Simulation summary

- bare a-HfO₂, reaction Ru(dmbd)(CO)3 → Ru(dmbd)(CO)2* + CO (Ru(dmbd)(CO)3 = tricarbonyl(2,3-dimethylbutadiene)ruthenium), 1.19 nm² periodic slab, gas held at 10 Pa: transition-state theory on optB88-vdW//r2SCAN+rVV10 (remark: r2SCAN+rVV10 missed its lab check on sticking probabilities; a lower path may exist; one patch of a glass that a learned potential made) log10 of the net rate per site in s⁻¹, ignoring competing reactions (150 °C) -3.2, log10 of the net rate per site in s⁻¹, ignoring competing reactions (250 °C) -3.0, log10 of the net rate per site in s⁻¹, ignoring competing reactions (350 °C) -2.9, log10 of the net rate per site in s⁻¹, ignoring competing reactions (450 °C) -2.9
- clean (100)-oriented TiN surface, MoO2Cl2 adsorbed on a full inhibitor layer of butylsilane (bound by SiH3(nBu) → SiC4H11* + ½ H2; 5.6 per nm²), 1.78 nm² supercell: optB88-vdW//r2SCAN+rVV10 (remark: not checked against measurements; it binds more strongly between the inhibitors) molecular adsorption energy (negative if bound) -0.38 eV